Computed values

formula & space group & theory & vL (polycrystal) [km/s] & transverse wave speed cT in a polycrystalline solid [km/s] & Debye temperature (elastic) [K] \\
\hline
Pt₃NiNb₈ & I4mm & PBEsol & 5.003 & 2.284 & 301.4 \\
triiron aluminide & Immm & EAM (force field) & 6.139 & 3.363 & 480.5 \\
NH₄At & P4̄3m & PET-MAD-S 1.6 (machine-learned potential) & 2.040 & 0.999 & 136.5 \\
CoPt6Ni5 & Cmmm & PBEsol & 4.934 & 2.584 & 367.2 \\
Ni₃Ti₅ & Im3̄m & PBEsol & 5.482 & 2.063 & 291.4 \\
Ti4Pt2Si3Ge & Amm2 & PBEsol & 6.100 & 3.454 & 466.7 \\
AuRhAg₂ & Cmmm & r²SCAN & 3.813 & 1.660 & 219.4 \\
InGa5PAs5 & P1 & SevenNet-0 (machine-learned potential) & 4.299 & 2.261 & 260.6 \\